{"compound": "TiRu3Al2", "space_group": "Cmmm", "system": "(010) surface, 12.7 Å film", "method": "OFR2", "remark": "doubtful: it includes the strain energy of another functional's geometry", "surface formation energy [J/m2]": 2.34}
{"compound": "Hf6N8Sc", "space_group": "Fm-3m", "method": "HSE06", "remark": "doubtful", "density of electronic states g(E) within roughly 0.4 eV on either side of the Fermi level [states/eV per atom]": 0.146}
{"compound": "Au3Cu2Zn3", "space_group": "P-62m", "system": "Ga substituting for Au, 1 in 9", "method": "PBEsol", "density of electronic states g(E) within roughly 0.4 eV on either side of the Fermi level [states/eV per atom]": 0.277}
{"compound": "Co7FePd4", "space_group": "P3m1", "method": "HSE06", "remark": "doubtful: it includes the strain energy of another functional's geometry", "enthalpy of formation [eV/atom]": -0.13}
{"compound": "(100)-oriented Nb4Pt surface", "space_group": "Fmmm", "system": "thickness t = 5.2 Å", "method": "WC", "remark": "doubtful", "density of electronic states g(E) within roughly 0.2 eV on either side of the Fermi level [states/eV per atom]": 0.990}
{"compound": "Cl6LiLuRb2", "space_group": "Fm-3m", "system": "neutral Lu vacancy (V(Lu)), 40-atom supercell", "method": "PBEsol+D3", "theoretical largest eigenvalue gap in the neighborhood of the Fermi level [eV]": 3.235, "theoretical HOMO-LUMO energy gap ΔEHL [eV]": 0.000}
{"compound": "(001)-oriented Mo8TaW3 surface", "space_group": "Immm", "system": "thickness t = 14.2 Å", "method": "r2SCAN+SOC", "surface formation energy [J/m2]": 3.60}
{"compound": "MoNb4Ta4", "space_group": "I4/mmm", "method": "rev-vdW-DF2", "remark": "doubtful: it includes the strain energy of another functional's geometry", "enthalpy of formation [eV/atom]": -0.05}
{"compound": "AlB2AsPSb", "space_group": "Cm", "method": "HSE06", "transverse wave speed cT in a polycrystalline solid [km/s]": 4.213, "elastic-constant Debye temperature TD [K]": 534.8}
{"compound": "Ti2Ru", "space_group": "Cmcm", "system": "(001) surface, 11.0 Å film", "method": "r2SCAN", "avg. NN distance rNN [Å]": 2.575, "distance between the top and bottom atomic planes of the slab [Å]": 9.036, "shortest interatomic distance [Å]": 2.511}
{"compound": "AuTiZn2", "space_group": "Fm-3m", "system": "neutral Au-on-Zn antisite defect (Au(Zn)), relative to the pure elements, supercell of 32 atoms", "method": "PBEsol", "defect formation enthalpy ΔHf [eV]": -0.32}
{"compound": "trigonal LiNbO3", "observed": "optical gap = 3.8 eV (single crystal, onset of fundamental absorption, approximate)", "method": "LDA", "theoretical largest eigenvalue gap in the neighborhood of the Fermi level [eV]": 3.514, "theoretical HOMO-LUMO energy gap ΔEHL [eV]": 3.514}